Computed values

Formula, System, Functional, Remark, "ΔE_ZPE‡ (forward, H) [eV]", ZPE correction to the forward barrier (D) [eV], ΔZPE‡_rev (H) [eV], ΔZPE‡_rev (D) [eV], "Reaction ZPE change, products minus reactants, with ¹H [eV]", "Difference in zero-point energy between products and reactants, with deuterium [eV]"
an O vacancy near the interface of amorphous HfO2 on amorphous InGa3Zn2O8, "6.3 Å into the amorphous InGa3Zn2O8 from interface 1, total charge +1, reaction: H in the O vacancy → the vacancy + H on a nearby anion", DFT (r2SCAN), one path at one site in one model; the products have a lower arrangement; only H's modes are counted; not checked against measurements, -0.068, -0.048, -0.186, -0.131, 0.118, 0.084